Calculations on AgCNS (space group Pnnm) (-1.5% biaxial strain in the (001) plane) with r2SCAN meta-GGA yield a wavenumber of the lowest-lying optical phonon at the Brillouin zone centre (negative if imaginary) of 11.77 cm^-1.